- cubic Na2KSb (Fm-3m): r2SCAN meta-GGA shear modulus 15 GPa, Young's modulus 37 GPa
- tetragonal Pt3PrB (P4mm): r2SCAN meta-GGA shear modulus 66 GPa, Young's modulus 176 GPa
- orthorhombic AlCo3Mn2 (Cmmm): r2SCAN meta-GGA shear modulus 124 GPa, Young's modulus 308 GPa
- monoclinic HgNaGe (P21/c): r2SCAN meta-GGA shear modulus 16 GPa, Young's modulus 41 GPa
- triclinic Ti8Al7CuN16 (P-1): r2SCAN meta-GGA shear modulus 183 GPa, Young's modulus 447 GPa
- Th2FeAl4Ge2 (I4/mmm): r2SCAN meta-GGA shear modulus 69 GPa, Young's modulus 166 GPa
- orthorhombic Ni3Ca2Ge2 (Pmma): r2SCAN meta-GGA shear modulus 43 GPa, Young's modulus 110 GPa
- orthorhombic Ru2ThP2 (Pnma): r2SCAN meta-GGA shear modulus 117 GPa, Young's modulus 293 GPa
- rhombohedral CdPb3Se4 (R-3m): r2SCAN meta-GGA shear modulus 23 GPa, Young's modulus 60 GPa
- hexagonal Al3Ti4C6 (P63/mmc): r2SCAN meta-GGA shear modulus 167 GPa, Young's modulus 399 GPa
- trigonal Bi3Ge6MoO18 (P3): r2SCAN meta-GGA shear modulus 32 GPa, Young's modulus 81 GPa
- trigonal strontium perrhenate (P-3m1): r2SCAN meta-GGA shear modulus 10 GPa, Young's modulus 25 GPa
- IO3 (P-1): r²SCAN+D4 shear modulus 20 GPa, Young's modulus 53 GPa
- monoclinic BiIrSb (P21/c): r2SCAN meta-GGA shear modulus 69 GPa, Young's modulus 172 GPa
- FeSn4 (P4/mmm): r2SCAN meta-GGA shear modulus 37 GPa, Young's modulus 91 GPa
- rhombohedral BiAg3Te3 (R-3): r2SCAN meta-GGA shear modulus 14 GPa, Young's modulus 38 GPa
- tetragonal Al5Cu (P4/mmm): DFT-LDA shear modulus 34 GPa, Young's modulus 92 GPa
- tetragonal InNi4 (I4/m): r2SCAN meta-GGA shear modulus 60 GPa, Young's modulus 162 GPa
- TaPd5Au2 (I4/mmm): r2SCAN meta-GGA shear modulus 57 GPa, Young's modulus 155 GPa
- triclinic Sn12AgSi16P3 (P1): r2SCAN meta-GGA shear modulus 40 GPa, Young's modulus 100 GPa
- tetragonal TaHfN2 (P4/mmm): r2SCAN meta-GGA shear modulus 149 GPa, Young's modulus 386 GPa
- rhombohedral SnLa2Te (R-3m): r²SCAN+rVV10 shear modulus 28 GPa, Young's modulus 71 GPa
- ThSiS (I4/mmm): r²SCAN+rVV10 shear modulus 69 GPa, Young's modulus 171 GPa
- rhombohedral ZrMnO3 (R3c): r²SCAN+U shear modulus 75 GPa, Young's modulus 197 GPa
- Ti2AsPo2 (R-3m): r²SCAN+rVV10 shear modulus 24 GPa, Young's modulus 60 GPa
- tetragonal Cu15Mg8Ge8NbTe32 (I-4): r²SCAN+rVV10 shear modulus 19 GPa, Young's modulus 50 GPa
- tetragonal AlPd6Nb (P4/mmm): r2SCAN meta-GGA shear modulus 63 GPa, Young's modulus 170 GPa
- monoclinic palladium sulfate (C2/c): r2SCAN meta-GGA shear modulus 13 GPa, Young's modulus 32 GPa
- pre-perovskite lead titanate (I4/m): r2SCAN meta-GGA shear modulus 42 GPa, Young's modulus 105 GPa [measured: PbTiO3 (P4mm): Young's modulus = 81 GPa (298 K)]
- SrZn4Ge3 (P4/mmm): r2SCAN meta-GGA shear modulus 32 GPa, Young's modulus 82 GPa
- trigonal Pr3SeS2 (P-3m1): r²SCAN+rVV10 shear modulus 38 GPa, Young's modulus 99 GPa
- Zn2SiTe4 (I-4): r2SCAN meta-GGA shear modulus 23 GPa, Young's modulus 56 GPa